DFT results

At the r²SCAN+rVV10 level, tetragonal Nb4N5(001)/tetragonal HgCdTe2(100) [zincblende (110)] shows a shortest distance across of 2.77 Å and an interface dipole of -1.48 eV.